Formula & Space group & Method & Formation energy [eV per atom] \\
\hline
SrHf4(AsO4)6 & R-3 & r²SCAN & -2.36 \\
Rb2OsBr6 & I4/mmm & r²SCAN+rVV10 & -1.09 \\
La3Mg & C2/m & r²SCAN & -0.03 \\
ScMgPt$_5$Si$_2$ & P4/mmm & r²SCAN & -0.92 \\
Sr$_2$LaZn$_9$ & R$\bar{3}$m & r²SCAN & -0.24 \\
C$_{12}$H$_{24}$CdN$_{10}$O$_{10}$ & P$\bar{1}$ & r²SCAN+rVV10 & -0.50 \\
CsTbZnS$_3$ & Cmcm & r²SCAN+rVV10 & -1.79 \\
PbTiOF$_4$ & Pbcm & r²SCAN+rVV10 & -3.21 \\